DFT results

Calculations on HfNi₄Ga in F4̄3m with r2SCAN yield a Ga 4p orbital occupancy per atom of 2.6 and an occupied Ga 4p band centre relative to EF of -4.13 eV.
With r2SCAN+rVV10, we obtain for Ca₂MnSb₂ in Cmc2₁ a Mn 3d orbital occupancy per atom of 5.5, a barycentre of the filled part of the Mn 3d band referenced to the valence band edge Ev of -3.16 eV, a Sb 5s orbital occupancy per atom of 1.8, a barycentre of the filled part of the Sb 5s band referenced to the valence band edge Ev of -8.79 eV, a Sb 5p orbital occupancy per atom of 4.8 and a barycentre of the filled part of the Sb 5p band referenced to the valence band edge Ev of -1.81 eV.
With r2SCAN, we obtain for WNi₁₂Ga₃ in P4/mmm a W 5d orbital occupancy per atom of 5.0, an occupied W 5d band centre relative to EF of -4.17 eV, a Ni 3d orbital occupancy per atom of 8.8, an occupied Ni 3d band centre relative to EF of -2.14 eV, a Ga 4s orbital occupancy per atom of 1.3 and an occupied Ga 4s band centre relative to EF of -7.53 eV.
Calculations on Tl₅AsTe in P2₁/m with r2SCAN+rVV10 yield a Tl 6s orbital occupancy per atom of 1.7, an occupied Tl 6s band centre relative to EF of -5.60 eV, a Tl 6p orbital occupancy per atom of 1.3, an As 4s orbital occupancy per atom of 1.6, an occupied As 4s band centre relative to EF of -10.21 eV and an As 4p orbital occupancy per atom of 3.6.